| Compound | Space group | System | Theory | Result | observed |
|---|---|---|---|---|---|
| CsCuCl2 | I4/mcm | - | r2SCAN | EST(h⁺) 0.57 eV; self-trapped hole level depth 1.50 eV | - |
| BN | P63mc | start: r²SCAN | GW (G0W0@r2SCAN) | theoretical bandgap energy 7.8 eV | BN (phase not stated): band gap = 6.0 eV |
| ZrBa2Se2S2(001) surface | I4/mmm | against: TiO2 | r2SCAN+rVV10 | ionisation potential from a semi-local functional 4.89 eV; E_vac − E_CBM (semilocal DFT) 4.21 eV | - |
| Sn2In3ScHg2S12 | C2/m | - | r2SCAN+rVV10 | D_calc 5.04 g/cc; atomization energy per atom 3.63 eV per atom | - |